Simulation summary

r2SCAN+rVV10 predicts that O/Nb(110) (single adatom) has a closest Nb separation at the energetically most favourable adsorption site of 2.02 Å, an adatom height at the lowest-energy site, relative to the outermost atom of the clean surface of 1.14 Å, a Bader charge q in the most favorable site of -1.24 e and an abs(m_s) of the adatom from Hirshfeld partitioning, lowest-energy adsorption site of 0.00 μB.